DFT results

MgCd3Zn2Te2Se4 (Cm) was studied in DFT-HSE06, where its energy relative to the composition-weighted average of MgCd3Zn2Se6 and MgCd3Zn2Te6 in their Cm forms equals 14.45 meV/atom.
MgCd3Zn2Te3Se3 (Cm) was studied in r2SCANh (remark: doubtful: it includes the strain energy of another functional's geometry), where its energy relative to the composition-weighted average of MgCd3Zn2Se6 and MgCd3Zn2Te6 in their Cm forms equals 15.55 meV/atom.